compound; symmetry; theory; result
Sr2Au3Ga5; Ibam, orthorhombic; DFT (r2SCAN); "density 8.75 g/cm^3; energy above the convex hull of competing phases 0 meV/atom; cohesive energy 3.42 eV atom⁻¹; density of states at the Fermi energy 0.36 per eV per atom"
V12FeGe3; Pmmm, orthorhombic; DFT (r2SCAN); "density 7.03 g/cm^3; energy above the convex hull of competing phases 7 meV/atom; cohesive energy 4.83 eV atom⁻¹; density of states at the Fermi energy 0.99 per eV per atom"
Ti6O; P-31m; DFT (r2SCAN); "density 4.72 g/cm^3; energy above the convex hull of competing phases 12 meV/atom; cohesive energy 5.30 eV atom⁻¹; density of states at the Fermi energy 0.62 per eV per atom"
NaSrVO4; Cmcm, orthorhombic; DFT (r2SCAN); "density 3.50 g/cm^3; energy above the convex hull of competing phases 28 meV/atom; cohesive energy 5.51 eV atom⁻¹"
MgMo2O4; Fd-3m, cubic; r²SCAN+U; "density 5.49 g/cm^3; energy above the convex hull of competing phases -4 meV/atom"
Sn3Se3S; P2_1/m, monoclinic; DFT (r2SCAN); "density 5.44 g/cm^3; energy above the convex hull of competing phases 34 meV/atom; cohesive energy 3.33 eV atom⁻¹"
Ag4ZrSe4; I-42m, tetragonal; DFT (r2SCAN); "density 5.92 g/cm^3; energy above the convex hull of competing phases 43 meV/atom; cohesive energy 3.60 eV atom⁻¹"
Ba6Ca7H26; C2/m, monoclinic; DFT (r2SCAN); "density 3.01 g/cm^3; energy above the convex hull of competing phases 88 meV/atom; cohesive energy 2.81 eV atom⁻¹"